Simulation summary

We ran DFT-PBEsol on ordered CdS<sub>0.5</sub>Te<sub>0.5</sub>(11-20) surface (P3m1) (8.6 Å film) and found that its conduction band minimum below the vacuum level is 3.98 eV.